reactant-side complex (gas-phase ligand exchange, MoO2Br2 + BH3 → MoH(O)2Br + BH2Br), singlet / PW6B95-D3(BJ)//ωB97X-D3(BJ) (remark: not checked against measurements) / ΔH(298 K) relative to separated reactants -89.4 kJ mol⁻¹
3C-silicon carbide, point defect Mg_Si, with the pure elements as reservoirs / HSE06 (remark: not checked against measurements) / defect formation enthalpy with the Fermi energy at midgap 4.82 eV / stable charge state q at midgap EF -1 e / ΔEf(q = +1) with the Fermi energy at the VBM 4.63 eV / ΔEf(q = 0) with the Fermi energy at the VBM 5.03 eV / ΔEf(q = -1) with the Fermi energy at the VBM 5.94 eV / ΔEf(q = -2) with the Fermi energy at the VBM 7.18 eV